PBEsol on rescaled r2SCAN geometries gives interstitial H in W [Pm-3n] (under 1 bar of H2, if no compound forms) a log₁₀ c_eq (dissolved H atoms per host atom, T = 100 °C) of -8.4, a log₁₀ c_eq (dissolved H atoms per host atom, T = 400 °C) of -6.1 and a log₁₀ c_eq (dissolved H atoms per host atom, T = 800 °C) of -5.0. r2SCAN on rescaled RPBE geometries gives the bound vacancy–hydrogen pair in Ni [Fm-3m] (FM order, vacancy fraction at its equilibrium value, P_H2 = 1 bar, formation of compound phases not considered) (remark: not checked against measurements; this functional tends to overestimate metals' moments) a log₁₀ c_eq (dissolved H atoms per host atom, T = 100 °C) of -21.1, a log₁₀ c_eq (dissolved H atoms per host atom, T = 400 °C) of -12.8 and a log₁₀ c_eq (dissolved H atoms per host atom, T = 800 °C) of -8.8. DFT-r2SCAN gives the H_i defect in niobium carbide NbC [Fm-3m] (at 1 bar H2, assuming no compound formation) (remark: not checked against measurements; the defect's cell may have distorted, which slightly raises its energy) a log₁₀ c_eq (dissolved H atoms per host atom, T = 100 °C) of -29.9, a log₁₀ c_eq (dissolved H atoms per host atom, T = 400 °C) of -17.9 and a log₁₀ c_eq (dissolved H atoms per host atom, T = 800 °C) of -12.4. PBEsol on rescaled r2SCAN geometries predicts that the H_i defect in molybdenum carbide Mo2C [Pbcn] (at 1 bar H2, assuming no compound formation) (remark: not checked against measurements) has a log₁₀ c_eq (dissolved H atoms per host atom, T = 100 °C) of -2.8, a log₁₀ c_eq (dissolved H atoms per host atom, T = 400 °C) of -3.2 and a log₁₀ c_eq (dissolved H atoms per host atom, T = 800 °C) of -3.3. DFT-r2SCAN gives the H_i defect in AuAl2 intermetallic [Fm-3m] (at 1 bar H2, assuming no compound formation) (remark: not checked against measurements) a log₁₀ c_eq (dissolved H atoms per host atom, T = 100 °C) of -16.1, a log₁₀ c_eq (dissolved H atoms per host atom, T = 400 °C) of -9.9 and a log₁₀ c_eq (dissolved H atoms per host atom, T = 800 °C) of -7.0. DFT-r2SCAN gives the H_i defect in Mo3Al intermetallic [Pm-3n] (at 1 bar H2, assuming no compound formation) (remark: not checked against measurements) a log₁₀ c_eq (dissolved H atoms per host atom, T = 100 °C) of -10.0, a log₁₀ c_eq (dissolved H atoms per host atom, T = 400 °C) of -6.9 and a log₁₀ c_eq (dissolved H atoms per host atom, T = 800 °C) of -5.5. r2SCAN+rVV10 on rescaled r2SCAN geometries gives the H_i defect in Al [Fm-3m] (at 1 bar H2, assuming no compound formation) a log₁₀ c_eq (dissolved H atoms per host atom, T = 100 °C) of -13.9, a log₁₀ c_eq (dissolved H atoms per host atom, T = 400 °C) of -9.0 and a log₁₀ c_eq (dissolved H atoms per host atom, T = 800 °C) of -6.6. RPBE on rescaled r2SCAN geometries predicts that H trapped at a vacancy in Ta [Im-3m] (vacancies in equilibrium, under 1 bar of H2, if no compound forms) (remark: not checked against measurements) has a log₁₀ c_eq (dissolved H atoms per host atom, T = 100 °C) of -33.6, a log₁₀ c_eq (dissolved H atoms per host atom, T = 400 °C) of -19.7 and a log₁₀ c_eq (dissolved H atoms per host atom, T = 800 °C) of -13.2. RPBE on rescaled r2SCAN geometries gives the bound vacancy–hydrogen pair in Zr [P63/mmc] (equilibrium vacancies, 1 bar H2, compound formation excluded) (remark: not checked against measurements) a log₁₀ c_eq (dissolved H atoms per host atom, T = 100 °C) of -22.5, a log₁₀ c_eq (dissolved H atoms per host atom, T = 400 °C) of -13.7 and a log₁₀ c_eq (dissolved H atoms per host atom, T = 800 °C) of -9.6. RPBE on rescaled r2SCAN geometries gives the H_i defect in zirconium nitride ZrN [Fm-3m] (at 1 bar H2, assuming no compound formation) (remark: not checked against measurements) a log₁₀ c_eq (dissolved H atoms per host atom, T = 100 °C) of -25.1, a log₁₀ c_eq (dissolved H atoms per host atom, T = 400 °C) of -15.6 and a log₁₀ c_eq (dissolved H atoms per host atom, T = 800 °C) of -11.2. PBEsol on rescaled r2SCAN geometries gives the H_i defect in titanium boride TiB2 [P6/mmm] (at 1 bar H2, assuming no compound formation) (remark: not checked against measurements) a log₁₀ c_eq (dissolved H atoms per host atom, T = 100 °C) of -21.0, a log₁₀ c_eq (dissolved H atoms per host atom, T = 400 °C) of -13.2 and a log₁₀ c_eq (dissolved H atoms per host atom, T = 800 °C) of -9.6. PBEsol on rescaled r2SCAN geometries predicts that the H_i defect in Cu [Fm-3m] (at 1 bar H2, assuming no compound formation) has a log₁₀ c_eq (dissolved H atoms per host atom, T = 100 °C) of -6.8, a log₁₀ c_eq (dissolved H atoms per host atom, T = 400 °C) of -5.2 and a log₁₀ c_eq (dissolved H atoms per host atom, T = 800 °C) of -4.5.